DFT results

Within r2SCAN ΔSCF on r2SCAN+rVV10 geometries, a surface Ru atom (bonded to 6 Al and 4 Ru, and to Cl of the adsorbate; level with the adsorbate-free surface's top heavy atom; one of 3 alike) beside reacted SiCl4 (split into Cl2Si (on Ru) and 2 × Cl (on Al and Ru)) on clean RuAl(110) slab (1.00 nm⁻² coverage) (remark: its lab check passed, but had no case like this; its calibration, in a metal, may not carry over; other products may be lower) is found to have a core-level Ru 3d5/2 binding energy (from the Fermi level, calibrated to one measured line) of 278.64 eV.
Within r2SCAN ΔSCF on r2SCAN+rVV10 geometries, a surface Ru atom (bonded to 9 Ru, and to Si of the adsorbate; level with the adsorbate-free surface's top heavy atom; one of 2 alike) beside reacted SiH2 (split into SiH (on Ru) and H (on Ru)) on bare Ru(0001) (coverage 0.99 per nm²) (remark: its lab check passed, but had no case like this; other products may be lower) is found to have a core-level Ru 3d5/2 binding energy (from the Fermi level, calibrated to one measured line) of 279.60 eV, a core-level Ru 3d5/2 binding-energy shift (relative to the substrate's own line) of -0.40 eV, an initial-state part of the Ru 3d5/2 shift (relative to the substrate's own line) of -0.38 eV and a final-state (screening) part of the Ru 3d5/2 shift (relative to the substrate's own line) of -0.02 eV.
Within PBEsol ΔSCF on r2SCAN+rVV10 geometries, a Ru atom (in a molecule with no bond to the surface; bonded to 10 C) of intact adsorbed RuCp2 on amorphous SiO2 with 4.1 OH groups/nm² (0.69 nm⁻² coverage) (remark: its lab check passed, but had no case like this; one small patch, and a learned potential made the glass; the surface is metastable, as it has a lower form; its calibration, in a metal, may not carry over; less sure for a transition metal in a compound) is found to have a core-level Ru 3d5/2 binding energy (from the vacuum level of the adsorbate-free surface, calibrated to one measured line) of 285.95 eV.